Computed values

NiCo4Mn2SiB2 in P4/mbm, no. 127 by r2SCAN meta-GGA => formation energy from the elements -0.38 eV atom⁻¹
InZn2AgTe4 in I-42m, no. 121 by HSE06 hybrid DFT => calculated smallest direct band-gap energy E_g,dir 1.47 eV, calculated band gap in the presence of spin-orbit coupling 1.19 eV, density 5.69 g/cc, E_hull (compound itself excluded from the hull) 9 meV/atom